We ran MACE-MPA-0 (machine-learned potential) on In2BaO4 (Fd-3m) and found that its K_0 is 100 GPa.